First-principles data

[DFT (r2SCAN)] amorphous In-Ga-Zn oxide (In:Ga:Zn = 3:1:2), In atom (bonded to 5 O; 3.77 Å from the defect) at an O vacancy holding one H (charge +1; as H on metal; the missing O was bonded to 3 In and 1 Zn; nearest metals Zn at 2.0 Å, In at 2.2 Å, In at 2.5 Å, In at 2.5 Å and In at 3.6 Å) (remark: such values missed their lab check, which had only other elements; a learned potential made the glass): ¹¹⁵In NMR quadrupolar coupling parameter C_Q = 323 MHz, asymmetry parameter of the nuclear quadrupole interaction = 0.69
[transition-state theory on optB88-vdW//r²SCAN+rVV10] bare molybdenum(110), reaction pyrrole → C4H4N* + H* (by C-H scission), 10 Pa gas pressure, 1.12 nm² cell (remark: r2SCAN+rVV10 missed its lab check on sticking probabilities; assumes that the H is carried off): log10 of the net rate per site in s⁻¹ at 150 °C, ignoring competing reactions = 4.2, log10 of the net rate per site in s⁻¹ at 250 °C, ignoring competing reactions = 4.4, log10 of the net rate per site in s⁻¹ at 350 °C, ignoring competing reactions = 4.4, log10 of the net rate per site in s⁻¹ at 450 °C, ignoring competing reactions = 4.4
[a collision-limit estimate on r²SCAN-D4//PBE0-D3(BJ)] gas-phase reaction AlCl2(SH) → AlCl2 + SH (remark: not checked against measurements): upper-limit estimate of log10(k_∞ / s⁻¹) at T = 200 °C = -24.1, upper-limit estimate of log10(k_∞ / s⁻¹) at T = 300 °C = -16.8, upper-limit estimate of log10(k_∞ / s⁻¹) at T = 400 °C = -11.8
[r²SCAN + T-matrix and Boltzmann transport] wurtzite BeO in P63mc, vacancy on O's site, charge +2, no free-carrier scattering, averaged over directions (remark: this method missed its lab check on dopants that give free carriers; the defect's scattering is probably a little low; a lower structure may have been missed; this charge state may not be the stable one): defect concentration n_d that lowers κ_L by 10% at 300 K = 6.3e+18 cm⁻³, defect concentration n_d that lowers κ_L by 50% at 300 K = 7.5e+19 cm⁻³